Simulation summary

protonolysis reaction TaH₂Cl₃(g) + H₂(g) → TaH₃Cl₂(g) + HCl(g)
functional: PBE0-D3(BJ)//ωB97X-D3(BJ)
remark: the same calculation in ωB97M-V missed its lab check on transition metals' reaction enthalpies
molar reaction enthalpy Δ_rH at T = 298 K: 138.2 kJ/mol

4H-SiC(0001) with one OH on every top-layer Si atom, ordered monolayer of the aminosilane C16H34F3NSi (O-H* + R-SiMe2(NMe2) → O-SiMe2R* + HNMe2, R = 12,12,12-trifluorododecyl), molecular coverage 2.44 nm⁻², 1 per periodic cell
functional: rev-vdW-DF2
remark: on the hexagonally stacked one of this polytype's two terraces
number of tail bonds in the gauche conformation: 1 per cell
average number of bonds formed with the substrate: 1 per molecule
d(Si_mol–O_surf): 1.68 Å